Calculated properties

calcium indium sulfide (No. 74) was studied in r²SCAN, where its K_0 equals 68 GPa.
Within r2SCAN+rVV10, K₂Cu(C₂O₄)₂·4H₂O (No. 14) is found to have a heat of formation of -1.3 eV atom⁻¹.
Pt₉Sc₅Si₇ (No. 174) was studied in r²SCAN, where its shear modulus equals 82.7 GPa, its modulus of elasticity equals 215 GPa, its Poisson's ratio equals 0.30, its ρ_calc equals 10.8 g/cm3, its B equals 177 GPa and its universal elastic anisotropy (A_U) equals 0.04.
Within r2SCAN+rVV10, InScPb₂Br₈ (No. 10) is found to have a mean Pb Bader volume of 26.0 Å3, a mean Sc Bader volume of 10.6 Å3, a mean In Bader volume of 29.7 Å3 and a mean Br Bader volume of 39.1 Å3.